We ran PBEsol on Ag5Mn2Sb (I4mm) and found that its calculated band gap is 0.00 eV.
We ran HSE06 on Bi3SbO2S4 (Cm) (at 6 GPa) and found that its calculated E_g^dir is 1.645 eV.
When Mg2CdZnS4 (P1) is calculated with PBEsol, the m_h* (harmonic average over directions) is 0.476 mₑ.
When Mn3Co (I4/mmm) is calculated with PET-OMat-S (machine-learned potential), the mean atomic volume is 11.1 Å3/atom.
When Si (C2/m) (+1.2% biaxial strain in the (010) plane) is calculated with GFN1-xTB (tight binding), the calculated band gap is 0.54 eV. In the lab, unstrained Si (adamantine, Fd-3m) shows a band gap of 1.12 eV (300 K).
When Br6MgSbTl (P312) (at a pressure of 0.5 GPa) is calculated with PBEsol, the m_h* (harmonic average over directions) is 1.650 mₑ.
When niobium monosulfide (P-6m2) (under uniaxial strain of -0.75% in the [1-100] direction) is calculated with r²SCAN, the density of electronic states g(E) within roughly 0.2 eV on either side of the Fermi level is 0.597 states/eV per atom, the average electron speed at the Fermi level is 5.813 10⁵ m/s, the energy relative to the unstrained structure is 0.650 meV per atom and the uniaxial stress (tension positive) is -1.851 GPa.
When CuNb2Sb3 (P-4m2) is calculated with PET-OMAD-S (machine-learned potential), the mean atomic volume is 19.3 Å3/atom.